Computed values

rhombohedral YInScAlO6 (R3), Sn_Al center, 1 in 4
functional: optB88-vdW
remark: doubtful: it includes the strain energy of another functional's geometry
substitutional energy: 6.1 eV

trigonal Ta6C2N (P312)
functional: DFT (PBEsol)
electronic DOS in a window of about ±0.4 eV centered on the Fermi energy: 0.331 states/eV per atom

orthorhombic Ti2TaRuO8 (Immm)
functional: MACE-MPA-0 (machine-learned potential)
VRH shear modulus G: 85.83 GPa
isotropic Young's modulus in the Voigt–Reuss–Hill (VRH) scheme: 226.3 GPa
maximum phonon frequency at Γ (simulation cell): 736.3 cm-1
Poisson's ratio ν_H in the Hill approximation: 0.318
speed of sound (longitudinal, polycrystalline): 7.166 km/s
aggregate shear-wave velocity V_S: 3.699 km/s

orthorhombic GaAl2P2As (Imm2), (010) slab, 11.7 Å film
functional: DFT (PBEsol)
mean NN distance: 2.362 angstrom
separation of the film's two opposite outermost atomic planes: 10.20 angstrom
shortest interatomic distance d_min: 2.330 angstrom

vacancy-ordered double perovskite cesium tellurium iodide, (111) slab, 6.7 Å film
functional: HSE06@PBE
electron affinity: 3.9 eV

rhombohedral MnS (manganese sulfide) (R-3m), neutral S_i center, 28-atom cell, S-rich
functional: r2SCAN+rVV10
remark: doubtful: it includes the strain energy of another functional's geometry
E_f: 3.7 eV

monoclinic ScAl3O6 (Cm), neutral V_Al center (site 2 of 3), 30-atom cell
functional: DFT (PBEsol)
mean outward displacement of first-shell atoms from the defect site: 0.144 angstrom
maximum host-atom displacement Δr_max: 0.350 angstrom

orthorhombic Zr2VC3 (Immm)
functional: PET-OMat-S (machine-learned potential)
VRH shear modulus G: 153.6 GPa
isotropic Young's modulus in the Voigt–Reuss–Hill (VRH) scheme: 375.4 GPa
maximum phonon frequency at Γ (simulation cell): 649.3 cm-1
enthalpy of mixing ΔH_mix from the Fm-3m end members ZrC and VC: 124.8 meV per atom
Poisson's ratio ν_H in the Hill approximation: 0.222
speed of sound (longitudinal, polycrystalline): 8.218 km/s

In4TeSe2S (Pm), sheet, 1 layer
functional: PBE0@PBE
remark: doubtful
ionization potential (IP): 6.7 eV

orthorhombic ordered Ge0.5Si0.5O2 (Cmmm), F_O center (next to 2 Ge and 1 Si), 1 in 16
functional: r2SCAN meta-GGA
substitutional energy: 2.8 eV

zinc-blende cadmium oxide, (110) slab, 9.0 Å film
functional: DFT (PBEsol)
specific surface energy: 0.8 J/m²
experimental value: CdO (Fm-3m): mean surface energy 0.5 J/m² (rough surface enthalpy from heat of dissolution of powder, heat of solution calorimetry)

LaCuSb2 (P4/nmm), (100) surface, 8.7 Å film
functional: DFT (PBEsol)
specific surface energy: 0.9 J/m²

rhombohedral ordered ZnS0.5Se0.5 (R3m), (11-20) slab, 3.9 Å film
functional: HSE06@PBE
computed E_gap: 3.7 eV

cubic Co4Al3Fe (Im-3m), neutral V_Co center, 32-atom cell
functional: DFT (PBE)
remark: doubtful: the average over energy may be far from the value at the Fermi level itself, and can even change the other way
electronic DOS in a window of about ±0.4 eV centered on the Fermi energy: 0.534 states/eV per atom
degree of spin polarisation around E_F: 16.86 %

ZnS (R3m)
functional: DFT (PBE)
computed E_gap: 2.0 eV
experimental value: ZnS (zincblende, F-43m): band gap 3.8 eV (direct)

orthorhombic Ta2TiGe2Si4 (C222), (001) slab, 6.7 Å film
functional: DFT (PBE)
WF: 4.2 eV

orthorhombic CoPtSi2 (Pmc21), (010) slab, 11.8 Å film
functional: DFT (PBEsol)
specific surface energy: 2.3 J/m²

hexagonal ZrN (zirconium nitride) (P63/mmc), (10-10) slab, 8.3 Å film
functional: rev-vdW-DF2
electronic DOS in a window of about ±0.2 eV centered on the Fermi energy: 0.382 states/eV per atom

Ir (iridium)
functional: DFT (PBEsol)
electronic DOS in a window of about ±0.4 eV centered on the Fermi energy: 0.866 states/eV per atom

trigonal W3S4Se2 (P3m1), neutral Se_i center, 36-atom cell
functional: rev-vdW-DF2
computed widest gap in the density of states around E_F: 0.329 eV
computed HOMO-LUMO energy gap ΔE_HL: 0.329 eV

monoclinic Mo2ReS5Se (Cm), isolated sheet, 1 layer
functional: PBE+D3(BJ)
energy of cleavage: 0.6 J/m²

monoclinic ordered PbS0.5Se0.25Te0.25 (C2/m), (100) slab, 14.1 Å film
functional: HSE06@PBE
ionization potential (IP): 5.7 eV

LaEuVPO8 (I-4m2)
functional: DFT (PBEsol)
magnetic moment per atom: 0.5 Bohr magnetons per atom

monoclinic W2MoS5Se (Cm), isolated sheet, 2 layers
functional: HSEsol
remark: doubtful
electron affinity: 4.3 eV